LaTi2Ga2 (I4/mmm, no. 139) by rVV10 (remark: doubtful: it includes the strain energy of another functional's geometry) → ΔHf -0.33 eV atom⁻¹
Rb2Na2MgZn3As4 (Fmm2, no. 42), at 3 GPa by HSE06 → atomic volume 23.1 A^3/atom